DFT results

Experimentally, Ca2SnO4 (Pbam) has a band gap of 5.05 eV. r2SCAN predicts that Ca2SnO4 (Imma) has a calculated largest Eg near the Fermi energy of 2.699 eV and a calculated ε(lowest unoccupied) − ε(highest occupied) of 2.699 eV.